Simulation summary

CdZn$_{3}$S$_{2}$Se$_{2}$ (#115) by r2SCAN => lattice constant a 3.982 Å, lattice constant c 11.36 Å